Calculated properties

Formula  Space group  Case  Functional  Result
BaPdNiGa  R3m  In substituting for Pd, 1 in 8  DFT (LDA)  density of states within about 0.4 eV of the Fermi level 0.596 states/eV per atom
Cd2 Hg2 Se5 Zn1(100) slab  I-4m2  thickness t = 4.2 Å  HISS  computed smallest direct gap 2.511 eV